Computed values

2H-WSe2 (P63/mmc), Ti on W's site, net spin 1 μB at charge -1 and 0 μB at charge -2 / r2SCAN (remark: an unsure charge correction) / generalised configuration coordinate offset ΔQ between the -1 and -2 charge states 0.68 amu^½ Å / largest atom displacement on changing charge state, -1/-2 0.02 Å
non-crystalline In-Zn oxide of metal composition In:Zn = 5:1, Zn atom (bonded to 5 O; to 4 O without the defect; 2.53 Å from the defect) at interstitial H (charge -1; as a hydroxyl; nearest metals Zn at 2.5 Å, In at 2.6 Å, In at 2.6 Å, In at 2.7 Å and In at 3.1 Å) / HSE06 on r²SCAN geometries (remark: such values missed their lab check; a learned potential made the glass; it may ionize in a larger cell; metals trap two of the electrons, and in HSE06 such forms are almost never as stable as charge +1; includes a lasting rearrangement of the glass) / ⁶⁷Zn quadrupolar coupling constant C_Q 8.1 MHz
diffusion of the pair of substitutional Sb and a vacancy on Si sites along the coincidence interface of tetragonal MoSi2(110) with Si-terminated 3C-SiC(111), 4:9 lattice match, 0.1° rotation, strains of -2% and -2.3% in SiC / r2SCAN (remark: this method missed its lab check; an idealized interface) / energy change on moving the defect from bulk MoSi2 to the boundary (negative if energetically favourable) -1.22 eV
clean m-HfO2(001), Si atom (bonded to 3 C and Cl) of intact adsorbed SiMe3Cl, at a coverage of 0.95/nm² / HSE06 ΔSCF on r²SCAN+rVV10 geometries (remark: its lab check passed, but had no case like this; the surface is metastable, as it has a lower form; at best metastable, as a reacted form is lower; a bond of the surface opens) / Si 2p3/2 binding energy (referenced to the vacuum level of the adsorbate-free surface, calibrated to one measured line) 107.58 eV
gas-phase dissociative electron attachment e⁻ + Ni(allyl)(hfac) → Ni(allyl) + hfac⁻, hfac: hexafluoroacetylacetonato / B2GP-PLYP-D3(BJ)//ωB97X-D3(BJ) (remark: not checked against measurements) / thermochemical threshold at 0 K 0.93 eV
Cl adatom on Al(100) / transition-state theory on RPBE with r²SCAN+rVV10's prefactor (remark: the same calculation in r2SCAN+rVV10 missed its lab check on barriers; only a scale, as the barrier is under 3 kT) / single-path hopping rate in the most favorable direction at 25 °C 8.3e+11 s⁻¹ / single-path hopping rate in the most favorable direction at 100 °C 1.1e+12 s⁻¹ / single-path hopping rate in the most favorable direction at 250 °C 1.4e+12 s⁻¹ / single-path hopping rate in the most favorable direction at 400 °C 1.6e+12 s⁻¹
Hf(CpH)(NH2)Cp adsorbed on Hf/N-terminated HfN(100) / optB88-vdW//rev-vdW-DF2 (remark: the same calculation in rev-vdW-DF2 missed its lab check) / formation energy w.r.t. Hf(s) + CH4(g) + NH3(g) + H2(g) 6.98 eV
Ti(CH3)Cl3* → TiCl3* + CH3* on C54-TiSi2(111) (Si-terminated) with 10.3 Cl/nm² preadsorbed, A = 1.36 nm² / optB88-vdW//rev-vdW-DF2 (remark: the same calculation in rev-vdW-DF2 missed its lab check on clean surfaces' barriers; the layer has a lower arrangement that the search missed; the surface itself rearranges; counts from the reactant's rearranged layer; may include a further rebuilding of the surface) / energy of the activated complex relative to the reactant in the gas phase 0.53 eV
AlSb (F-43m) with Si on 3.12% of the Al sites (5.4×10²⁰ cm⁻³), periodic array of neutral dopants, at the undoped r2SCAN+rVV10 lattice, no spin-orbit coupling / HSE06 on r²SCAN geometries (remark: not checked against measurements) / ΔE_VBM (doped minus undoped, host cores aligned) -0.021 eV / spectral weight P_Km(k) of the valence band edge state 100 % / Si contribution to the valence band maximum 0.4 % / E_v(minority spin) − E_v(majority spin) 0.009 eV
diamond cubic Si, complex formed by a S substitutional and a Ni interstitial (S_Si–Ni_i), charge +1, spin 1/2, about C1 symmetry, nucleus: Si with 4 Si at 2.35 to 2.36 Å, 4.64 Å from the atom with the most spin / DD-PBE0 on HSE06 geometries / Voronoi spin population of the atom 0.024 electrons
[Ti(HPO4)2(OH)2(H2O)]2− in water, distorted octahedral, singlet, ligand bound by 3 phosphoryl O, protonated at phosphoryl O ×2; ligand, in any protonation state: phosphate / B3LYP-D4/C-PCM with no outer waters / r_min(Ti–O_phosphoryl) 1.902 Å / longest Ti–O bond to the ligand's phosphoryl groups 2.086 Å / d(Ti–OH) 1.829 Å / Ti–O_w bond distance 2.348 Å
Mg at the Σ9 symmetric tilt GB in fcc Rh with boundary plane (114) and tilt axis [1-10], areal solute density 0.82 atoms/nm² / PBEsol (remark: the same calculation in r2SCAN missed its lab check) / energy change on moving the solute from its most stable bulk Rh site to the most stable segregation site (negative if bound) -0.70 eV
F-43m InP host with arsenic incorporated at 1.56% of the phosphorus lattice positions (3.1×10²⁰ cm⁻³), ordered array of charge-neutral dopants, undoped lattice constants from r2SCAN+rVV10 / r2SCAN (remark: not checked against measurements) / mean normal strain (ε_xx + ε_yy + ε_zz)/3 on freeing the cell 0.053 % / linear lattice strain per unit dopant concentration 1.72 Å^3 / theoretical lattice-strain component of ΔE_g upon doping -0.009 eV
cubic rocksalt (B1) AlN with strontium and titanium substituting 12.5% and 12.5% of the cations, respectively, stress-free, Al36Sr6Ti6N48 SQS supercell, one configuration / r²SCAN+rVV10 / Al effective coordination number 4.8 / mean bond length of aluminum atoms 1.997 Å / Ti effective coordination number 4.6 / mean bond length of titanium atoms 2.019 Å / Sr effective coordination number 6.0 / mean bond length of strontium atoms 2.457 Å
interstitial N at the coincidence interface of C54 TiSi2(001) with N-terminated wurtzite AlN(000-1), one solute atom per 0.79 nm², matched at 4:9 surface cells, rotated by 0.1°, AlN strained by 2.5% and 1.9%, with a the shortest axis and c the longest / PBEsol (remark: the same calculation in r2SCAN missed its lab check; an idealized interface, with no sites tried inside the AlN; on the faces it's nearly two separate defects; the fracture surfaces are metastable; may depend strongly on the coverage; the conductor would break within itself first; includes a transfer of charge that parted faces wouldn't have) / Rice-Wang change in work of separation per solute atom, solute on the AlN fracture surface (negative if embrittling) 0.92 eV
non-crystalline In-Zn oxide of metal composition In:Zn = 1:2, O atom (bonded to 4 Zn; to 5 Zn without the defect; 2.88 Å from the defect) at an O vacancy holding one H (charge -1; as H on metal; the missing O was bonded to 4 Zn; nearest metals Zn at 1.7 Å, Zn at 1.8 Å, Zn at 2.3 Å, Zn at 3.2 Å and Zn at 3.4 Å) / r2SCAN (remark: not checked against measurements; a learned potential made the glass; it may ionize in a larger cell; metals trap two of the electrons, and in HSE06 such forms are almost never as stable as charge +1; includes a lasting rearrangement of the glass; without the cell's charged background, about 0.2 eV higher per unit of positive charge; with the core hole its sign may differ) / initial-state O 1s core-level shift (CLS) from the mean O binding energy in the defect-free film -0.04 eV / initial-state O 1s core-level binding energy shift relative to the same atom in the defect-free structure -0.02 eV
ordered Hf0.5Zr0.5O2 (Pc, no. 7), complex formed by a F dopant on an O site and a La dopant on a Hf site (FO–LaHf), polar orthorhombic phase, Hf and Zr in alternate (001) planes, charge +1, spin 1/2, on the O site with 1 Hf and 2 Zr at a mean 2.11 Å, about C1 symmetry, nucleus: Zr with 7 O at 2.01 to 2.35 Å, 2.11 Å from the atom with the most spin / DD-PBE0 on HSE06 geometries (remark: a lower, rearranged state exists; the isotropic part is numerically unsure by about 3 MHz; the isotropic part lacks core polarization) / isotropic component of the ⁹¹Zr hyperfine tensor 13.6 MHz
O4SiZr (I41/amd, no. 141), complex formed by an Al dopant on a Si site and a N dopant on an O site (AlSi–NO), charge +3, spin 1/2, about C1 symmetry, nucleus: Zr with 8 O at 2.02 to 2.44 Å, 3.31 Å from the atom with the most spin / HSE06 (remark: the isotropic part is numerically unsure by about 3 MHz; the isotropic part lacks core polarization) / isotropic component of the ⁹¹Zr hyperfine tensor -13.7 MHz
CH2 adsorbed on Mo(110) already carrying 8.9 Cl adatoms per square nanometre, A = 1.12 nm² / rev-vdW-DF2 (remark: the layer rearranges into a higher form than its reference, and a lower one may exist) / smallest bond length between C of the adsorbate and Mo of the surface 2.19 Å / smallest bond length between H of the adsorbate and Mo of the surface 1.97 Å / maximum C-H bond length within the adsorbate 1.16 Å
C2SiTi3 (P63/mmc, no. 194), Sc dopant on a Ti site (ScTi), most favorable crystallographically distinct site / PBEsol on r²SCAN geometries (remark: not checked against measurements) / dissolution energy of Sc with elemental bulk Sc and Ti as reference states 0.67 eV
Ga diffusion in bulk Cu / PBEsol (remark: the same calculation in r2SCAN missed its lab check) / migration energy of the Ga–vacancy pair on Cu sites 0.84 eV
the reaction Pt(CH2CHCH2)2* + H* → Pt(CH2CHCH2)* + CH3CHCH2* on Si-terminated PtSi(011) (axes b < a < c) precovered with 2.5 H per nm², 1.58 nm² cell / optB88-vdW//rev-vdW-DF2 (remark: the same calculation in rev-vdW-DF2 missed its lab check on clean surfaces' barriers; the barrier may be too low, as DFT didn't follow the whole path; DFT didn't follow the whole path) / E_a relative to separately adsorbed reactants 1.79 eV
perovskite CaTiO3 with 2 Er for Ti and 1 O vacancy in 8 formula units, lowest arrangement found, stress-free, space group P1, pseudocubic axes a ≤ b ≤ c / PBEsol (remark: not checked against measurements; includes local shifts around the defects) / site-averaged Ti polar displacement δ_a 0.020 Å / avg. Ti polar shift ∥ b 0.087 Å / mean polar displacement Δ_Ti along c 0.092 Å
V_O near an interface of HfO2/SiO2/Si(001), 1.7 Å deep in a-SiO2 beyond interface no. 3 (second interface of SiO2 with HfO2), site bound to 2 Si / TASK (remark: one site in one model; one charge is only metastable; not converged with the cell's size; the same calculation in HSE06 missed its lab check) / Fermi energy relative to the Si VBM at which charge states +2 and 0 are equally stable -0.22 eV